First-principles data

formula & space group & system & functional & remark & γ$_{eng}$ at τ$_{peak}$ [%] \\
\hline
tantalum mononitride & P$\bar{6}$m2 & WC-type structure, in shear on (11-22) along [-1-123], other stresses relaxed & r²SCAN & not checked against measurements & 28 \\